Simulation summary

When Te substituting for As (site 2 of 2) in Al2PAs in Cm (1 in 12) is calculated with PBE+D3(BJ) (remark: doubtful: it includes the strain energy of another functional's geometry), the ΔE_sub is 1.08 eV.